First-principles data

compound; case; functional; remark; result
pristine RuAl (110) facet; "C atom (in C10H9Ru; bonded to H, 2 C and Ru, and to Ru of the surface) of reacted RuCp2 (split into C10H9Ru (on Al and Ru) and H (on Ru)), coverage 1.00 per nm²"; RPBE ΔSCF on r²SCAN+rVV10 geometries; "its lab check passed, but had no case like this; other products may be lower"; carbon 1s electron binding energy below the Fermi level after calibration against a single experimental peak 284.51 eV
α-cristobalite SiO₂(101) surface with 4.9 single silanol groups per nm²; "C atom (in C2H5Cl3Ta; bonded to 3 H and C) of the adsorbed product of the step O-TaCl4* + BEt3 → O-TaEtCl3* + BEt2Cl (earlier: TaCl5 binds at O-H and loses Cl as HCl), coverage 0.61 per nm²"; PBEsol ΔSCF on r²SCAN+rVV10 geometries; "its lab check passed, but had no case like this; the product may have lower forms"; C 1s core ionization energy (relative to the vacuum level of the surface with no adsorbate, calibrated using one experimental peak) 290.29 eV
1 ML H(fcc)/Ru(0001); "C atom (bonded to H and 2 N; C-N 1.33 to 1.35 Å) of intact adsorbed 1,2,4-triazole, coverage 0.99 per nm²"; r²SCAN ΔSCF on r²SCAN+rVV10 geometries; its lab check passed, but had no case like this; carbon 1s electron binding energy below the Fermi level after calibration against a single experimental peak 285.95 eV
pristine p(2×2)-reconstructed Si(100) with buckled dimers; C atom (bonded to 2 O, and to Si of the surface) of intact adsorbed CO2, coverage 0.85 per nm²; PBEsol ΔSCF on r²SCAN+rVV10 geometries; less sure, as electrons probably drifted into a level that the hole pulls down; C 1s core ionization energy (relative to the vacuum level of the surface with no adsorbate, calibrated using one experimental peak) 292.08 eV